Calculated properties

At the HSE level, HZO in I4_1/a, tetragonal (remark: doubtful: it includes the strain energy of another functional's geometry) shows a mixing energy relative to HfO2 and ZrO2 in the P42/nmc structure of 0.777 meV/atom.